gaseous ScCl2(NiPr2)⁻, doublet, anion of: dichloro(diisopropylamido)scandium
functional: ωB97X-D3(BJ)
zero-point energy: 5.337 eV

hexagonal Ru (elemental ruthenium) (space group P6_3/mmc), F–F complex, with each F sitting off-centre in its own Ru vacancy,, 96-site supercell, 3.73 Å apart on lattice sites 3.79 Å apart, no shared host neighbours, each F beside 3 Ru
functional: r²SCAN
change in the relaxation volume on pairing: 0.0 Å³
largest displacement of a host atom: 0.08 Å
Bader charge of F: -0.68 e
shortest F-Ru distance (the lower of its 2 distinct values): 2.12 Å
shortest F-Ru distance (the higher of its 2 distinct values): 2.16 Å
displacement of F off the lattice site (the lower of its 2 distinct values): 0.72 Å

amorphous In-Ga-Zn-O (In:Ga:Zn = 2:1:3), Zn atom (bonded to 4 O; 3.97 Å from the defect) at an O vacancy holding one H (charge -1; as H on metal; the missing O was bonded to 2 In, 1 Ga and 1 Zn; nearest metals In at 1.8 Å, In at 2.2 Å, Ga at 2.4 Å, Zn at 2.8 Å and Zn at 3.4 Å)
functional: r²SCAN
remark: not checked against measurements; a learned potential made the glass; it may ionize in a larger cell; metals trap two of the electrons, and in HSE06 such forms are almost never as stable as charge +1; includes a lasting rearrangement of the glass; without the cell's charged background, about 0.2 eV higher per unit of positive charge; with the core hole its sign may differ
initial-state Zn 1s binding-energy shift (relative to its element's mean in the defect-free film): -0.04 eV
initial-state Zn 1s binding-energy shift (relative to the same atom without the defect): -0.05 eV

zinc-blende SiGe (space group F-43m), vacancy of Ge next to interstitial H, an ordered alloy, net spin 1 μB at charge 0 and 0 μB at charge -1
functional: r²SCAN
remark: the same atoms are lower as another defect; the spin is unsure; a lower electronic state was found; such energies were too low in their lab check
vertical emission energy if radiative (electron capture at charge 0): 0.20 eV
vertical photoionization energy (hole release from charge 0): 0.58 eV

diffusion of the pair of substitutional S and a vacancy on Si sites along the coincidence interface of Si-terminated CoSi2(111) with Ta-terminated WC-type TaN(0001), lattices matched 7:12 by surface cells, in-plane rotation 10.9°, TaN lattice strained to fit by -2.2% and -2.2%
functional: r²SCAN
remark: this method missed its lab check; an idealized interface
migration barrier (along [-101]): 3.38 eV
migration barrier (along [1-21]): 3.38 eV
migration barrier in the easiest direction minus the bulk's: 1.30 eV
migration barrier in the easiest direction minus the bulk's, plus the segregation energy: -0.60 eV

4H-carborundum, Hf_C, 4H phase, hexagonal carbon site, charge state 0, Hf displaced on relaxation as in a vacancy-interstitial pair
functional: r2SCAN + T-matrix
remark: not checked against measurements
lowest resonant phonon-scattering frequency (sharp or broad, from the scattering phase shifts): 2.8 THz

amorphous indium zinc oxide with an atomic In:Zn ratio of 1:1, O atom (bonded to 2 In and 2 Zn; 2.89 Å from the defect) at an O vacancy (charge 0; the missing O was bonded to 1 In and 2 Zn; nearest metals Zn at 1.4 Å, Zn at 1.7 Å, In at 1.9 Å, Zn at 3.4 Å and Zn at 3.5 Å)
functional: r²SCAN
remark: not checked against measurements; a learned potential made the glass; with the core hole its sign may differ
initial-state O 1s binding-energy shift (relative to its element's mean in the defect-free film): 0.25 eV
initial-state O 1s binding-energy shift (relative to the same atom without the defect): 0.06 eV

dissociation of adsorbed N2O into adsorbed NO and N on CH2CHCHCH2-precovered Mo(110) (1.8 CH2CHCHCH2 per nm²), surface cell area 1.12 nm²
functional: harmonic transition-state theory on r2SCAN+rVV10//rev-vdW-DF2
remark: the same calculation in rev-vdW-DF2 missed its lab check on clean surfaces' barriers; the layer rearranges into a lower form than its reference; the layer has a lower arrangement that the search missed; the layer rearranges into a higher form than its reference, and a lower one may exist
log10 of the backward rate constant in s⁻¹ (300 °C, per site at unit coverages): -13.5

F- and NH-terminated amorphous Si3N4 (4.3 and 4.3 per nm², respectively), N atom (bonded to 2 H and C, and to Si of the surface; donating an H bond to N) of intact adsorbed aniline, 0.86 nm⁻² coverage
functional: PBEsol ΔSCF on r2SCAN+rVV10 geometries
remark: not checked against measurements; one small patch, and a learned potential made the glass; the surface is metastable, as it has a lower form
core-level N 1s binding-energy shift (relative to N bonded to 2 H and C in gaseous aniline): 0.23 eV

WC-type tantalum(III) nitride, vacancy-mediated palladium diffusion on the tantalum sublattice, path: the lowest for long-range travel within one plane
functional: r²SCAN
remark: not checked against measurements
migration barrier: 2.65 eV

alpha-aluminium oxide (space group R-3c), (C_Al–La_Al) defect complex, C1-symmetric defect with net charge -1
functional: PBEsol at r2SCAN's lattice
mean distance from C to 2 O neighbours (for the defect's C): 1.361 Å

amorphous In-Ga-Zn oxide (In:Ga:Zn = 1:1:2), nearest metal to an H on metal at an O vacancy holding one H (charge -1; with two electrons trapped on metals)
functional: LAK on r2SCAN geometries
remark: such values missed their lab check; a learned potential made the glass; some sites may ionize in a larger cell; some sites include a lasting rearrangement of the glass; most sites are probably less stable than at charge +1
size of the quadrupole coupling C_Q of ⁶⁷Zn (mean over 18 sites where that is Zn): 20.9 MHz
size of the quadrupole coupling C_Q of ⁶⁷Zn (lowest of 18 sites where that is Zn): 11.0 MHz
size of the quadrupole coupling C_Q of ⁶⁷Zn (highest of 18 sites where that is Zn): 37.9 MHz
scatter (1σ) of the size of the quadrupole coupling C_Q of ⁶⁷Zn (over 18 sites where that is Zn): 5.7 MHz